First-principles data

When HfTaPt10 (C2/m) (-1% biaxial strain in the (001) plane) is calculated with DFT (PBEsol) (remark: doubtful), the energy relative to the unstrained cell is 3.161 meV/atom. When ZrSi₂N₄ (R3m, #160) (lattice fixed to that of ZrGe₂N₄) is calculated with HSE06 hybrid DFT, the theoretical smallest direct gap is 2.890 eV. We ran HSE06 hybrid DFT on AlB2-type YSi₂ (+3.6% shear, axes [0001] and [1-100]) (remark: without LO-TO splitting) and found that its top optical phonon is 420 cm⁻¹. We ran DFT (PBEsol) on Ca4Mg4Sn3Ge (I4mm) and found that its shear modulus (Hill average) is 28.82 GPa, its Young's modulus (Hill average) is 70.78 GPa, its highest zone-centre vibration of the computed cell is 276.2 cm⁻¹, its energy of mixing from CaMgSn and CaMgGe in the P4/nmm structure is 8.966 meV/atom, its Poisson's ratio (Hill average) is 0.228 and its longitudinal speed of sound in a polycrystal is 4.726 km/s.